Calculated properties

Crystal; Symmetry; System; Theory; Remark; Result
one Cs atom on a perfect hexagonal SiO2 bilayer sheet without a substrate; -; -; r2SCAN+rVV10; this method missed its lab check; "E_sheet + E_free atom − E_sheet+atom at the most stable site 0.72 eV; saddle-point energy for passing through, measured from the free-atom limit 2.18 eV; energy change on moving one Cs atom from the bulk to its most stable site 0.05 eV; ETS for penetration vs. bulk Cs 2.95 eV"
third transition state in the aqueous cleavage of the Si-H bond of Si(OSiH3)(SiH3)(OH)-H (a cluster model of silicon with oxygen) by OH⁻; -; "3 further explicit waters, etchant at 1 mol/L, associative path; at this point: H transfer"; ωB97M-V/SMD//B3LYP-D4; -; "intrinsic atomic orbital (IAO) charge on the Si center 1.50 e; IAO partial charge of the leaving hydrogen atom -0.45 e"
freestanding HfO2 membrane with (001) faces and 3 cation layers, derived from the polar oIII polymorph (Pca2_1); -; polarized along c, with OH⁻ and H⁺ bound to the positive and negative surfaces respectively, each at a coverage of 1 per 26 Å²; PBEsol on r2SCAN+rVV10 geometries; "not checked against measurements; sensitive to the arrangement of H"; electron potential energy in vacuum outside the positive polar surface minus that outside the negative one -0.19 eV
one substitutional carbon atom on the titanium sublattice 4.6 Å beneath the Si/Ti-terminated (131) facet of TiSi2 in the C54 structure; -; a < b < c setting, C relaxes off-site; rev-vdW-DF2; this method missed its lab check on pure metals; energy cost of replacing one titanium atom by carbon, relative to gaseous CH4 less 2 H2 and to solid titanium 6.18 eV
cobalt (Co); P63/mmc; isolated [2-1-10] wire in vacuum, 0.61 nm in diameter,, 7 atoms per unit cell; r2SCAN on rescaled PBEsol geometries; this method missed its lab check on elements' work functions; workfunction ϕ 4.32 eV
MoO2I_ads → MoOI_ads + O_ads on silicon-terminated tetragonal MoSi2(112); -; -; rev-vdW-DF2; "this method puts whole depositions too far uphill; the surface itself rearranges"; surface reaction energy ΔE, each adsorbate in its own cell -0.07 eV
otherwise bare Si(001)-(2×1); -; reaction H* + H* → H2(g) (recombinative desorption) at neighbouring atoms of two dimers in one row (Si-H and Si-H), in-plane supercell area 2.36 nm²; rev-vdW-DF2//r2SCAN+rVV10; "not checked against measurements; a bare dimer is flat rather than buckled in some state; the reference surface relaxed to a lower form"; "energy of reaction to the separated products 1.51 eV; pre-desorption reaction energy (to adsorbed products) 1.95 eV"
gas-phase dissociative ionization e⁻ + MoCl4(NEt2) → MoCl4⁺ + NEt2 + 2 e⁻; -; -; B2GP-PLYP-D3(BJ)//ωB97X-D3(BJ); not checked against measurements; thermochemical reaction threshold ΔE(0 K) 10.80 eV